Calculated properties

| Crystal | Case | Theory | Remark | Hf 4f7/2 BE (vs. E_vac of the adsorbate-free surface, one-point calibration to experiment) [eV] |
|---|---|---|---|---|
| HfO2(001) (monoclinic, clean surface) | surface Hf atom (bonded to 6 O, and to O of the adsorbate; 1.1 Å below the adsorbate-free surface's top heavy atom) beside reacted acetylacetone (enol) (split into C5H7O2 (on Hf) and H (on O)), coverage 0.95 per nm² | PBEsol ΔSCF on r2SCAN+rVV10 geometries | its lab check passed, but had no case like this; the surface is metastable, as it has a lower form; its calibration, in a metal, may not carry over; other products may be lower; less sure for a transition metal in a compound | 21.72 |